Simulation summary

m-zirconium(IV) oxide, Ru-on-Zr substitution, charge -3, spin 1/2, about C1 symmetry, nucleus: Zr with 7 O at 2.01 to 2.30 Å and 1 Ru at 2.79 Å, 2.79 Å from the atom with the most spin by PBEsol on HSE06 geometries (remark: not checked against measurements; this charge is never the stable one) => quadrupole interaction constant eQV_zz/h for zirconium-91 -17.0 MHz